Calculated properties

crystal & space group & case & theory & remark & result & experiment \\
\hline
rhombohedral Zr$_3$Ge$_3$N$_8$ & R3 & neutral Ge vacancy, 28-atom cell, from the pure elements & PET-OMat-S (machine-learned potential) & - & E$_{form}$ 6.21 eV & - \\
orthorhombic MgSn$_3$O$_4$ & Pmm2 & - & rev-vdW-DF2 & - & calculated band gap E$_g$ 0.63 eV & - \\
rhombohedral Pb$_5$S$_4$Se & R-3m & (11-20) surface plane, 6.3 Å film & GGA-PBEsol & - & specific surface energy 0.62 J m⁻² & - \\
tetragonal GeSc$_2$Te$_4$ & I-4m2 & - & r²SCAN & - & calculated largest eigenvalue gap in the neighborhood of the Fermi level 0.509 eV; calculated E$_{LUMO}$ − E$_{HOMO}$ 0.509 eV & - \\
MgCdZnO3 & P21/m & - & GGA-PBEsol & - & heat of formation -1.71 eV/atom & - \\
delafossite PdCoO$_2$ & R-3m & Fe on the Co site, 25% Fe & LDA & doubtful & cell spin magnetic moment 0.739 Bohr magnetons & - \\
delafossite CuInO$_2$ & R-3m & - & GGA-PBEsol & - & lattice parameter a 3.310 Å; unit-cell parameter c 17.31 Å; volumetric mass density 6.380 g/cm^3; mean nearest-neighbour distance 1.915 Å; shortest interatomic contact 1.824 Å & a = 3.292, c = 17.388 Å (delafossite) \\
monoclinic Hf$_5$Zr$_2$NbN$_8$ & Pm & - & GGA-PBEsol & - & lattice parameter a 6.354 Å; length of lattice vector b 3.180 Å; unit-cell parameter c 9.529 Å; lattice parameter β (conventional cell) 109.4 degrees & - \\
GeSb2Se2Te2 & - & neutral Se vacancy (6-fold site) in a sheet, 28-atom cell & GGA-PBE & doubtful & valence band maximum below the vacuum level 5.70 eV & - \\
cubic Ga$_3$BP$_4$ & P-43m & - & GGA-PBEsol & - & B$_0$ 99 GPa & - \\
NiGe & - & thin (100)-oriented layer, about 8 Å thick & GGA-PBEsol & - & lattice parameter a 3.460 Å; length of lattice vector b 5.725 Å; mean nearest-neighbour distance 2.347 Å; thickness t measured between outermost atomic centres 7.137 Å & - \\
hexagonal WO$_2$ & P6$_3$/mmc & free-standing 2D crystal, 4 layers & rev-vdW-DF2 & - & cleaving energy 0.32 J m⁻² & - \\
TiAl$_2$ & - & thin (001)-oriented layer, about 12 Å thick & GGA-PBE & - & N(E) within ~0.2 eV of E$_F$ 0.471 states/eV per atom & - \\
trigonal NaAg$_2$Cu$_3$Cl$_6$ & P31m & - & GFN1-xTB (tight binding) & - & CBM effective mass 0.56 m_0 & - \\
TiVSi2 & Immm & (100) surface, 3.4 Å film & r²SCAN & - & work function 3.63 eV & - \\
α-GeS & - & - & rev-vdW-DF2 & - & heat of formation -0.40 eV/atom & formation enthalpy -69 kJ/mol (298 K) \\
orthorhombic FeB & Pnma & (001) surface plane, 5.9 Å film & GGA-PBE & doubtful: it includes the strain energy of another functional's geometry & specific surface energy 2.68 J m⁻² & - \\
tetragonal WGe$_2$ & I4/mmm & - & PET-MAD-S 1.6 (machine-learned potential) & - & volume per atom 15.0 Å3/atom & - \\
hexagonal WMoTe$_4$ & P-6m2 & As on the Te site (next to 3 W), 1 in 16 & rVV10 & - & calculated largest eigenvalue gap in the neighborhood of the Fermi level 0.357 eV; calculated E$_{LUMO}$ − E$_{HOMO}$ 0.000 eV & - \\
L12 ScPt$_3$ & - & neutral Pt-on-Sc antisite defect, 32-atom cell & GGA-PBE & doubtful & N(E) within ~0.4 eV of E$_F$ 0.790 states/eV per atom & - \\
tetragonal HfZrCN & P4/mmm & - & GGA-PBE & - & heat of formation -1.40 eV/atom & - \\
Cd & I4/mmm & (001) surface, 4.3 Å film & GGA-PBEsol & doubtful & N(E) within ~0.2 eV of E$_F$ 0.542 states/eV per atom & - \\
monoclinic Al$_2$In$_2$BP$_5$ & Cm & - & PBE+D3 & doubtful: it includes the strain energy of another functional's geometry & ΔE$_{mix}$ vs. Cm In$_4$BP$_5$ and Cm Al$_4$BP$_5$ 5.355 meV/atom & - \\
orthorhombic FeCoB & Fmmm & (110) surface plane, 3.6 Å film & GGA-PBE & - & calculated band gap E$_g$ 0.00 eV & - \\
MgInGaSnN4 & Pm & - & GGA-PBEsol & - & direction-averaged hole mass m$_h$ (harmonic mean) 0.408 m_0; G$_H$ 66.51 GPa; Young's modulus E in the Hill approximation 172.3 GPa; ω$_{max}$(Γ) of the simulation cell 666.1 cm^-1; ΔE$_{mix}$ vs. Pm MgGa$_2$SnN$_4$ and Pm MgIn$_2$SnN$_4$ -1.599 meV/atom & - \\
monoclinic Sn$_2$PbGe$_8$Si$_3$ & Cm & - & PET-OMat-S (machine-learned potential) & - & G$_H$ 33.21 GPa; Young's modulus E in the Hill approximation 82.02 GPa; ω$_{max}$(Γ) of the simulation cell 426.8 cm^-1; ΔE$_{mix}$ vs. Cm Sn$_3$Ge$_8$Si$_3$ and Cm Pb$_3$Ge$_8$Si$_3$ 0.953 meV/atom & - \\
trigonal In$_2$GaTe$_2$Se & P3m1 & - & revTPSS & - & N(E) within ~0.4 eV of E$_F$ 0.381 states/eV per atom & - \\
CuInTe2 & P-4m2 & sheet, 2 layers & PBEsol+D3(BJ) & - & calculated smallest direct gap 0.443 eV & bulk CuInTe2 (chalcopyrite, I-42d): band gap 0.96 eV (300 K) \\
AlGaO3 & R3c & (11-20) surface, 4.9 Å film & PBE+D4 & doubtful: it includes the strain energy of another functional's geometry & specific surface energy 1.96 J m⁻² & - \\
VTaC2 & P-6 & - & revTPSS & doubtful: it includes the strain energy of another functional's geometry & heat of formation -0.07 eV/atom & - \\
C16 Zr$_2$Ni & - & (101) surface plane, 10.0 Å film & GGA-PBEsol & - & N(E) within ~0.2 eV of E$_F$ 1.148 states/eV per atom & - \\
Si2GeSn & Pmm2 & neutral Ge-on-Sn antisite, under -2.4% of biaxial strain in the (001) plane ({001} on the underlying tetragonal axes), 32-atom cell & GGA-PBE & - & average outward breathing displacement of the defect's nearest neighbours -0.134 Å; maximum displacement of a host atom from its unrelaxed position 0.137 Å & - \\